{"formula": "α-cristobalite SiO2(101) with a single-silanol density of 4.9 nm⁻²", "case": "reaction O-SiH(NMe2)2* + NH3 → O-Si(NH2)(NMe2)2* + H2 (co-reactant's ligand exchange; following O-H* + SiH(NMe2)3 → O-SiH(NMe2)2* + HNMe2; the grafted Si is bonded to one O of the surface), 1.63 nm² cell", "xc": "r²SCAN+rVV10", "lower bound on the imaginary frequency of the transition state [cm⁻¹]": 564}
{"formula": "hydroxylated α-Al2O3(0001), with 15.3 bridging OH per nm²", "case": "reaction O-H* + Al2Cl6 → O-Al2Cl5* + HCl (first ligand exchange), 1.37 nm² cell", "xc": "r²SCAN+rVV10", "remark": "so low a frequency is only rough", "lower bound on the imaginary frequency of the transition state [cm⁻¹]": 105}